Simulation summary

At the r²SCAN level, Ca3Ag2Au2 (Cmmm, No. 65) shows a heat of formation of -0.5 eV/atom.
At the r²SCAN level, ScTiCoRu (F-43m, No. 216) shows a heat of formation of -0.5 eV/atom.
According to r²SCAN, Mg2Au6ZnAl (P-1) has an interband ε_2 averaged over 800–2500 nm of 47.
At the r2SCAN+rVV10 level, C13H9NO5 (P-1, No. 2) shows a number of electrons in occupied 2p states per C atom of 2.6, a DOS-weighted average of E − E_VBM over occupied C 2p states of -4.98 eV, a number of electrons in occupied 1s states per H atom of 0.7, a DOS-weighted average of E − E_VBM over occupied H 1s states of -5.31 eV, a number of electrons in occupied 2p states per O atom of 4.5 and a DOS-weighted average of E − E_VBM over occupied O 2p states of -3.42 eV.
According to r2SCAN+U, KTi2F7 (P2/m) has a B_0 of 85 GPa.
At the r2SCAN+rVV10 level, Cs2(SH)Cl (P4/nmm, No. 129) shows an electric field gradient V_zz at H of 2.14 ×10²¹ V/m², an asymmetry parameter of the electric field gradient at H of 0.00, a H NQCC (absolute value) of 0.148 MHz, a position of the highest-frequency peak in the hydrogen NQR spectrum of 0.111 MHz, an electric field gradient V_zz at S of 18.9 ×10²¹ V/m² and an asymmetry parameter of the electric field gradient at S of 0.00.
At the r²SCAN level, ScMgZrAl (F-43m, No. 216) shows an Im ε_inter at ħω = 3 eV of 14 and an Im ε_inter at ħω = 5 eV of 3.4.
At the r²SCAN level, ScZr2 (P6/mmm, No. 191) shows a D(E_F) of 1.04 per eV per atom.
According to r2SCAN+rVV10, LaAsSe (Pnma) has a real dielectric function ε_1(633 nm) of 11 and a dielectric loss factor ε″ at 633 nm wavelength of 7.5.
At the r²SCAN level, Sr2Mg15Al2 (R-3m, No. 166) shows a heat of formation of 0.0 eV/atom.
At the r²SCAN level, Y10PtAl3 (P63/mmc, No. 194) shows a ⟨V_Bader⟩(Y) of 23.0 Å3, a ⟨V_Bader⟩(Pt) of 39.1 Å3 and a ⟨V_Bader⟩(Al) of 38.2 Å3.
According to r2SCAN+rVV10 shifted to the HSE06 gap, CsHgAuS2 (Cmme) has a calculated absorption onset relative to the band gap of 0.22 eV, a direct absorption onset at α = 10 μm⁻¹ of 3.15 eV, a direct contribution to the absorption coefficient at 589 nm of 0.00 per μm and a η_max of an ideal 0.5 μm thick solar cell (direct transitions only) of 8.4 %.
According to r²SCAN, TaVRuAl (F-43m) has a V-site μ_spin magnitude (incl. SOC) of 2.24 μB, a Ru-site μ_spin magnitude (incl. SOC) of 0.25 μB and a total spin moment (SOC included) of 2.98 μB per formula unit.
According to r2SCAN+U, Li4UF8 (Pnma, No. 62) has a spacing between the uppermost valence band and the next one of like spin of 0.00 eV.
According to HSE06, Gd3OsO7 (Amm2, No. 38) has a calculated min. direct gap of 2.51 eV.
According to r2SCAN+rVV10, BaMnGeS4 (Fdd2, No. 43) has an energy above the ground-state hull of 0.0 meV atom⁻¹, an atomisation energy per atom of 4.44 eV/atom and a theoretical density of 3.63 g cm⁻³.